Computed values

Calculations on the (103) facet of tetragonal AgIn2AsSe2 (space group I-4m2, no. 119) (terminated by half a layer of AsSe2, with AgIn2 beneath) with r2SCAN+rVV10 yield an average surface energy of 0.75 J m⁻² and a mean direction-averaged surface stress (tensile positive) of 0.4 N/m.
Calculations on the (010) facet of orthorhombic gallium tin oxide (Ga2SnO4) (space group Ama2, no. 40) (terminated by 2 Ga, with 3 O beneath, from the bulk band edges) with DFT-HSE06 yield an EA of 2.65 eV.